First-principles data

formula  space group  system  theory  result
monoclinic B9C3N8  C2/m  -  HSE06 hybrid DFT  calculated least direct gap 1.53 eV
orthorhombic Zr3Ru2OsB3 (zirconium ruthenium osmium boride)  Amm2  (102) surface  r2SCAN meta-GGA  surface energy 2.7 J/m²
hexagonal Re-Pt compound Re3Pt4  P6_3/m  (12-30) surface  r2SCAN meta-GGA  work function 4.8 eV
Re4CN  P-6m2  -  r2SCAN meta-GGA  density 18.60 g/cm³; energy above competing phases 15 meV/atom; cohesive energy 7.17 eV/atom; states at Fermi level 0.27 per eV per atom
Tl2ZnB2O5  C2/c  -  r2SCAN meta-GGA  density 6.26 g/cm³; energy above competing phases 45 meV/atom; cohesive energy 5.08 eV/atom
tetragonal Ba-Mg-Ir compound BaMgIr  P4/nmm  -  r2SCAN+rVV10  energy of formation -0.2 eV per atom
epsilon-tricopper antimonide  -  -  GGA-PBEsol  bulk modulus 108 GPa
monoclinic Ag2Ga2Te3S  C2  (110) surface  r2SCAN+rVV10  surface energy 0.4 J/m²